First-principles data

r²SCAN+rVV10 run on Al2O3 (amorphous, 7.2 surface OH per nm²), surface Al atom (bonded to 5 O; 2.0 Å below the adsorbate-free surface's top heavy atom) beside reacted Ta(NMe2)5 (turned into C10H31N5Ta (with H from the slab, on O)), adsorbate coverage of 0.45 per nm² (remark: one small patch, and a learned potential made the glass; the surface is metastable, as it has a lower form; other products may be lower) finished: shortest bond length Al-O = 1.77 Å, longest bond length Al-O = 2.04 Å